Simulation summary

Calculations on the point defect Cr_In in bixbyite indium(III) oxide (uncharged defect on the C2 indium position, spin state with 2S = 3) with GGA-PBEsol yield a Cr-O bond length (2 nearest O atoms) of 2.02 angstrom, a 3rd to 4th shortest Cr–O interatomic distance of 2.05 angstrom and a chromium–oxygen separation for the 5th to 6th closest neighbouring oxygen atoms of 2.06 angstrom.